Simulation summary

When a surface Ni atom (bonded to 5 Si, and to B of the adsorbate; 0.1 Å below the adsorbate-free surface's top heavy atom) beside intact adsorbed BH3 on clean NiSi(010) surface (indexed in Pnma with b as the shortest axis) (θ = 0.89 nm⁻²) is calculated with r2SCAN ΔSCF on r2SCAN+rVV10 geometries (remark: its lab check passed, but had no case like this; the thin slab distorts; the surface is metastable, as it has a lower form; its calibration, in a metal, may not carry over), the EB(Ni 2p3/2) (EF = 0, calibrated to one experimental line) is 853.12 eV.